Simulation summary

crystal & space group & method & remark & energy difference ΔE with respect to the Ibam phase [meV per atom] \\
\hline
BeCl₂ & P3̄m1, No. 164 & rSCAN & doubtful: it includes the strain energy of another functional's geometry & 267.2 \\
CdI2-type SiS₂ & - & DFT-LDA & doubtful: it includes the strain energy of another functional's geometry & -17.69 \\
SiSe₂ & P2₁/c, No. 14 & PBEsol+D3(BJ) & doubtful: it includes the strain energy of another functional's geometry & -32.91 \\